Simulation summary

V2N (P-31m), dissolved In, rich limits set by the pure elements or spontaneous vacancies, ignoring other compounds / RPBE on r2SCAN geometries (remark: the same calculation in r2SCAN missed its lab check; this route is in doubt) / equilibrium activation energy of diffusion by V vacancies, from its most stable site (V-rich): 4.65 eV / equilibrium activation energy of diffusion by V vacancies, from its most stable site (N-rich): 3.37 eV
carbon (C) (Fd-3m), As_C–Be_C complex, charge 0, spin 1/2, about C3v symmetry, nucleus: C with 4 C at 1.53 to 1.54 Å, 6.2 Å from the atom with the most spin, mean of 3 alike / hybrid DFT (HSE06) / isotropic ¹³C hyperfine coupling a: 4.76 MHz / axial ¹³C hyperfine coupling b (A∥ = a + 2b): 0.91 MHz / net spin on the atom (in its Voronoi cell): 0.006 electrons / net s spin on the atom (in its PAW sphere): 0.001 electrons / net p spin on the atom (in its PAW sphere): 0.004 electrons
zinc blende Al0.75Sc0.25N with Mg on 2.08% of the cation sites and Si on 2.08% of the cation sites, stress-free, one quasi-random Al34Sc12SiMgN48 cell / DFT (LDA) (remark: not checked against measurements) / energy relative to the wurtzite phase: 98.7 meV per formula unit
4H-silicon carbide (P6_3mc), Cd_Si, 4H polytype, hexagonal (h) Si site, charge +1, 3 unpaired electrons, no free-carrier scattering, averaged over directions / r2SCAN + T-matrix and Boltzmann transport (remark: this method missed its lab check on dopants that give free carriers; the defect's scattering is probably a little low; leaves out scattering by the defect's spin or reorientation) / lattice thermal conductivity at 300 K (1e17 defects/cm³): 423 W/(m K) / lattice thermal conductivity at 300 K (1e18 defects/cm³): 395 W/(m K) / lattice thermal conductivity at 300 K (1e19 defects/cm³): 311 W/(m K) / lattice thermal conductivity at 300 K (1e20 defects/cm³): 156 W/(m K)
SiHCl3 on the Si-terminated (110) surface of Mo3Si precovered with 17.7 Mo/nm², 1.35 nm² cell / optB88-vdW//rev-vdW-DF2 (remark: the same calculation in rev-vdW-DF2 missed its lab check on clean surfaces; an adsorbed state may be short-lived; it may split as it lands) / adsorption energy (negative if bound): -1.28 eV / change in adsorption energy from the clean surface (positive if weaker): -0.72 eV
polar Pca2₁ ZrO2 containing Lu on 6.25% of cation sites together with compensating O-site vacancies on 1.56% of O sites, (001) film at +2% biaxial strain, one quasi-random Zr30Lu2O63 cell, uniform polarization reversal through the tetragonal structure / HSE06 on r2SCAN+rVV10 geometries (remark: the tetragonal structure is no minimum here, so the path may pass by others) / calculated band gap (at the transition state): 5.24 eV
hydrogen loss from adsorbed HCOOH (HCOOH* → HCOO* + H*) on the Ru(0001) slab carrying 1.9 preadsorbed C5H4Me groups per nm², 1.59 nm² cell / RPBE//rev-vdW-DF2 (remark: any barrier to entering the layer is left out) / energy of the transition state relative to the gas-phase reactant: 0.16 eV
reaction Al(N(CH3)2)2(Cp)* → Al(N(CH3)2)2* + (Cp)* on Al/Cu-terminated θ-CuAl2(101) / rev-vdW-DF2 (remark: this method missed its lab check; the surface itself rearranges; the saddle has no imaginary mode on a rigid slab) / activation barrier from the adsorbed reactant: 0.31 eV
rhombohedral LAO, F_O–Mg_Al complex, in its lowest form at each charge / hybrid DFT (HSE06) (remark: rough, as the host's stress is far from linear; not checked against measurements) / change in formation energy at a hydrostatic volume change of -1.5% (charge 0): 131 meV / change in formation energy at a hydrostatic volume change of +1.5% (charge 0): -132 meV / change in formation energy at +2% biaxial strain in the (001) plane (charge 0): -314 meV / change in formation energy at -1% strain under uniaxial stress along [100] in the most favourable orientation (charge 0): 16 meV / change in formation energy at +1% strain under uniaxial stress along [100] in the most favourable orientation (charge 0): -48 meV
cubic yttria (Ia-3), Al_Y–O_i complex, charge -2, C1 symmetry / DFT (r2SCAN) / mean distance from Al to 3 O neighbours (for the defect's Al): 1.779 Å / bond length O-Al (the shortest at the defect): 1.747 Å / net spin moment: 0 μB
clean (010) face of orthorhombic NiSi (Pnma, shortest axis b), N atom (bonded to 2 C and Hf; one of 2 alike) of intact adsorbed Hf(NMe2)4, coverage 0.44 per nm² / r2SCAN ΔSCF on r2SCAN+rVV10 geometries (remark: not checked against measurements; the thin slab distorts; the surface is metastable, as it has a lower form; partly dissociated, with a bond stretched by over 18%) / core-level N 1s binding-energy shift (relative to N bonded to 2 C and Hf in gaseous Hf(NMe2)4, after adding the adsorbate-free surface's work function): -0.22 eV / initial-state part of the N 1s shift (relative to N bonded to 2 C and Hf in gaseous Hf(NMe2)4, after adding the adsorbate-free surface's work function): 1.63 eV / final-state (screening) part of the N 1s shift (relative to N bonded to 2 C and Hf in gaseous Hf(NMe2)4, after adding the adsorbate-free surface's work function): -1.85 eV
In-Ga-O in the amorphous phase (In:Ga at. ratio 1:2), O atom (bonded to 1 In and 2 Ga; 3.91 Å from the defect) at an O vacancy (charge +2; the missing O was bonded to 3 Ga; nearest metals Ga at 2.0 Å, Ga at 2.1 Å, Ga at 2.2 Å, In at 3.2 Å and Ga at 3.7 Å) / HSE06 on r2SCAN geometries (remark: such values missed their lab check; a learned potential made the glass; includes a lasting rearrangement of the glass) / quadrupole coupling C_Q of ¹⁷O: 5.51 MHz